First-principles data

rhombohedral La₂CoAlO₆ in R3̄, temp. 300 K / r²SCAN+U / force from third-order IFCs as % of that from second-order IFCs at classical thermal displacements: 13 / four-phonon scattering as a percentage of all scattering of heat-carrying phonons: 10 / tunnelling contribution as a percentage of thermal conductivity: 9
tetragonal ordered Ga₀.₅Al₀.₅Sb in I4̄2d, temp. 600 K / r²SCAN+rVV10 / force from third-order IFCs as % of that from second-order IFCs at classical thermal displacements: 24 / four-phonon scattering as a percentage of all scattering of heat-carrying phonons: 31 / tunnelling contribution as a percentage of thermal conductivity: 1
trigonal LaCuZnP₂ in P3m1, temp. 600 K / r²SCAN / force from third-order IFCs as % of that from second-order IFCs at classical thermal displacements: 29 / four-phonon scattering as a percentage of all scattering of heat-carrying phonons: 36 / tunnelling contribution as a percentage of thermal conductivity: 6
orthorhombic Sr₃Al₂P₄ in Pnnm, temp. 600 K / r²SCAN+rVV10 / force from third-order IFCs as % of that from second-order IFCs at classical thermal displacements: 25 / four-phonon scattering as a percentage of all scattering of heat-carrying phonons: 8 / tunnelling contribution as a percentage of thermal conductivity: 9
tetragonal BaAl₂Te₄ in P4/nbm, temp. 300 K / r²SCAN+rVV10 / force from third-order IFCs as % of that from second-order IFCs at classical thermal displacements: 19 / four-phonon scattering as a percentage of all scattering of heat-carrying phonons: 10 / tunnelling contribution as a percentage of thermal conductivity: 4
double perovskite La₂ZnPtO₆, temp. 600 K / r²SCAN / force from third-order IFCs as % of that from second-order IFCs at classical thermal displacements: 24 / four-phonon scattering as a percentage of all scattering of heat-carrying phonons: 11 / tunnelling contribution as a percentage of thermal conductivity: 26
Ca2FeGaO5 in Pnma, at 300 K / r²SCAN+U / force from third-order IFCs as % of that from second-order IFCs at classical thermal displacements: 17 / four-phonon scattering as a percentage of all scattering of heat-carrying phonons: 8 / tunnelling contribution as a percentage of thermal conductivity: 23
tetragonal ScSnMoO₆ in P4₂nm, temp. 300 K / r²SCAN+U / force from third-order IFCs as % of that from second-order IFCs at classical thermal displacements: 14 / four-phonon scattering as a percentage of all scattering of heat-carrying phonons: 4 / tunnelling contribution as a percentage of thermal conductivity: 4
sodalite-type Li₄Be₃(PO₄)₃Cl, temp. 300 K / r²SCAN / force from third-order IFCs as % of that from second-order IFCs at classical thermal displacements: 14 / four-phonon scattering as a percentage of all scattering of heat-carrying phonons: 6 / tunnelling contribution as a percentage of thermal conductivity: 4
orthorhombic Ca₃Cu₂O₅ in Immm, temp. 600 K / r²SCAN / force from third-order IFCs as % of that from second-order IFCs at classical thermal displacements: 22 / four-phonon scattering as a percentage of all scattering of heat-carrying phonons: 18 / tunnelling contribution as a percentage of thermal conductivity: 19
matlockite-type terbium oxide chloride, temp. 600 K / r²SCAN / force from third-order IFCs as % of that from second-order IFCs at classical thermal displacements: 19 / four-phonon scattering as a percentage of all scattering of heat-carrying phonons: 17 / tunnelling contribution as a percentage of thermal conductivity: 8
Sr2InAlO5 in Cmc21, at 600 K / r²SCAN / force from third-order IFCs as % of that from second-order IFCs at classical thermal displacements: 25 / four-phonon scattering as a percentage of all scattering of heat-carrying phonons: 10 / tunnelling contribution as a percentage of thermal conductivity: 21